Formula  Space group  Theory  Result
Cu3Hg2Ga3Ge4Te16  P-4  HSE  calculated smallest direct gap 1.24 eV; density ρ 5.91 g/cm^3; formation energy ΔE_cp relative to the most competing phases 14 meV per atom
CdGeTeO₆  P312  HSE  net magnetic moment μ 0.00 μB/atom